Simulation summary

r2SCAN+rVV10 gives a 6-layer stack of WSe2 in AbA CaC AbA BcB CaC AbA stacking (sites lettered from the bottom, anions in capitals) (remark: not checked against measurements) a mean electrostatic potential at the atomic positions in layer 2 referenced to that in layer 1 (bottom layer counted first) of 53.8 mV, a charge transfer (CT) in electrons from lower layer 1 to upper layer 2 of -1.51 ×10¹² cm⁻², a mean electrostatic potential at the atomic positions in layer 3 referenced to that in layer 2 (bottom layer counted first) of -47.7 mV, a charge transfer (CT) in electrons from lower layer 2 to upper layer 3 of 1.48 ×10¹² cm⁻², a mean electrostatic potential at the atomic positions in layer 4 referenced to that in layer 3 (bottom layer counted first) of -48.9 mV and a charge transfer (CT) in electrons from lower layer 3 to upper layer 4 of 1.45 ×10¹² cm⁻².

HISS predicts that the complex formed by a Fe interstitial defect and Ge at a substitutional site in Si (μ_tot(q = +1) = 3 μB, μ_tot(q = 0) = 2 μB) (remark: the pair isn't bound at some charges; such values missed their lab check) has a Franck–Condon relaxation energy in charge state +1 after a vertical transition from charge state 0 of 0.12 eV, a S_HR in charge state +1, from the geometry of charge state 0 of 4.2, an effective mode energy in charge state +1, one-dimensional +1/0 configuration coordinate of 29 meV, a Franck–Condon relaxation energy in charge state 0 after a vertical transition from charge state +1 of 0.12 eV, a S_HR in charge state 0, from the geometry of charge state +1 of 4.0 and an effective mode energy in charge state 0, one-dimensional +1/0 configuration coordinate of 30 meV.

one-shot HSE06 on r2SCAN+rVV10 orbitals and geometries gives an isolated slab with 5 metal-atom layers built from bulk P42/nmc HfO2 in the (101) orientation (each surface loses 4 O per 45 Å² cell and gains 2 F per O lost, hkl referred to a 3.6 × 3.6 × 5.2 Å cell) (remark: not checked against measurements; it may have no barrier to the lower form; only metastable) an E_form referenced to monoclinic P21/c bulk and free molecular HF and H2O at 0 K of -85.1 meV per cation.

r2SCAN ΔSCF on r2SCAN+rVV10 geometries gives a Cl atom (bonded to 3 W of the surface) of reacted MoO2Cl2 (split into ClMoO2 (on W) and Cl (on W)) on W(110), with half a layer of O in threefold hollows (2×1) (coverage 0.88 per nm²) (remark: not checked against measurements; other products may be lower) a BE(Cl 2p3/2) + Φ(adsorbate-free surface) − BE(Cl 2p3/2, Cl bonded to Mo in MoO2Cl2 gas) of -2.30 eV, a Cl 2p3/2 BE shift, initial-state part (adsorbate-free surface WF added, reference: Cl bonded to Mo in gas-phase MoO2Cl2) of 0.48 eV and an electronic relaxation part of the work-function-corrected chlorine 2p3/2 XPS shift vs. Cl attached to Mo in MoO2Cl2 vapour (Φ of the adsorbate-free surface added) of -2.78 eV.

LAK on r2SCAN geometries gives SiGe (space group F-43m) doped with 3.7×10²⁰ cm⁻³ O occupying 1.56% of the Ge sublattice (ordered alloy, periodic array of neutral dopants, at the undoped r2SCAN lattice, site symmetry mm2, no spin-orbit coupling) (remark: not checked against measurements) a host-core-aligned shift of the valence band maximum (VBM) with doping of -0.045 eV, an unfolded spectral weight of the valence band maximum of 88 %, an O contribution to the valence band maximum of 0.4 %, a shift of the conduction band minimum on doping, referenced to the host atomic cores of -0.045 eV, a conduction-band-edge spectral weight after doping of 78 % and an atom-projected weight of O at the conduction band edge E_C of 2.1 %.

LAK on r2SCAN geometries predicts that a Ga atom (bonded to 4 O; 3.29 Å from the defect) at an O vacancy holding two H (charge +2; as one H on metal and a hydroxyl; the missing O was bonded to 1 In, 2 Ga and 1 Zn; nearest metals Ga at 1.8 Å, Ga at 2.3 Å, In at 2.4 Å, Zn at 2.8 Å and Ga at 3.4 Å) in amorphous In-Ga-Zn-O (In:Ga:Zn = 2:3:1) (remark: such values missed their lab check; a learned potential made the glass; the sign means little, as η is near 1) has a NQCC C_Q for Ga-71 of 17.4 MHz.

HSE06 ΔSCF on r2SCAN geometries predicts that the complex formed by a B-on-N antisite defect and Al at the B position in hexagonal BN (at the measured lattice, charge -2, atom: B with 3 B at 1.60 to 1.79 Å and 1 Al at 1.88 Å, part of the defect) (remark: such values missed their lab check, which had only other elements) has a change in boron 1s binding energy from its perfect-crystal value of -7.93 eV.

PBE0-D3(BJ)//ωB97X-D3(BJ) gives the gas-phase dissociative electron attachment e⁻ + P(OH)(OiPr)2 → P(OH)(OiPr) + OiPr⁻ (remark: not checked against measurements) a thermochemical onset at 0 K of 2.21 eV.

HSE06 ΔSCF on r2SCAN+rVV10 geometries gives an F atom (bonded to B; F-B 1.38 Å; one of 2 alike) of intact adsorbed BF3 on pristine GaAs(110) (0.74 nm⁻² coverage) (remark: not checked against measurements) a F 1s XPS chemical shift referenced to the F atom bonded to B in the free BF3 molecule of -3.97 eV.

r2SCAN gives an O atom (bonded to 2 Ga and 1 Zn; 1.80 Å from the defect) at an O vacancy (charge +2; the missing O was bonded to 2 Ga and 2 Zn; nearest metals Ga at 1.7 Å, Zn at 2.1 Å, Ga at 2.5 Å, Zn at 2.7 Å and Ga at 3.1 Å) in a-InGaZnO4 at a low density of 4.75 g/cm³ (remark: such values missed their lab check; a learned potential made the glass; includes a lasting rearrangement of the glass) a ¹⁷O NMR quadrupolar coupling parameter C_Q of 4.67 MHz and a η (EFG) of 0.84.

r2SCAN gives an In atom (bonded to 6 O; 3.75 Å from the defect) at an O vacancy holding one H (charge +1; as H on metal; the missing O was bonded to 4 In; nearest metals In at 2.0 Å, In at 2.2 Å, In at 2.4 Å, In at 2.6 Å and In at 3.3 Å) in amorphous In-Ga-O with In:Ga = 3:1 (remark: such values missed their lab check, which had only other elements; a learned potential made the glass) a QCC C_Q for In-115 of 180 MHz and a η (EFG) of 0.57.

PBEsol gives (Ca, Ti)-codoped w-AlN with Ca on 16.7% and Ti on 16.7% of cation sites (film orientation (0001), biaxial strain +1%, one Al32Ca8Ti8N48 SQS, switching path: uniform, via layered hexagonal) (remark: not checked against measurements) a switching barrier E_b of 228.5 meV per formula unit, a relative energy of the reversed state (initial state = 0, dopants not redistributed) of -5.0 meV per formula unit and a P_s = ΔP/2 along the c axis of 112.2 μC/cm².

r2SCAN-D4/SMD//B3LYP-D4 predicts that Si(C2H5)(CH3)2-OSiH3 (a model compound for silanized oxides or low-k films) undergoing Si–O cleavage by OH⁻ in aqueous medium (explicit solvation by 3 further H2O, 1 mol dm⁻³ etchant, by an associative mechanism) (remark: this method missed its lab check; the change with temperature is unreliable) has a log10 of the Eyring rate constant per bond (s⁻¹) at 80 °C and 1 M etchant of 0.5.

optB88-vdW//rev-vdW-DF2 gives adsorbed NH3 + adsorbed F → adsorbed NH2 + adsorbed HF on Al-terminated NiAl(100) (remark: the same calculation in rev-vdW-DF2 missed its lab check; a lower minimum lies just before the saddle; a reactant or product has no intact minimum) an E_a relative to separately adsorbed reactants of 1.83 eV.

r2SCAN+rVV10 gives perovskite (PbTiO3)_8 containing 1 substitutional Zr at Ti positions (SG P4mm, σ_ij = 0) (remark: not checked against measurements; functionals give different forms of the perovskite cell) an effective coordination number of Ti of 4.8, a maximum atomic displacement of Ti relative to its ideal position of 0.38 Å, an average length of the bonds to zirconium of 2.053 Å, a minimum first-shell bond length R_min of Zr of 1.959 Å, an effective coordination number of Zr of 5.3 and a maximum atomic displacement of Zr relative to its ideal position of 0.31 Å.

rev-vdW-DF2 predicts that S in place of one Co atom 3.8 Å below the Co/Si-terminated CoSi2(110) surface has a height of S relative to the top atomic plane of the clean surface of -3.71 Å, a shift of S from its lattice site of 0.09 Å, a d_min(S–Si) of 2.51 Å, a Bader net atomic charge Q(S) of -1.26 e and a maximum displacement of the host atoms of 0.37 Å.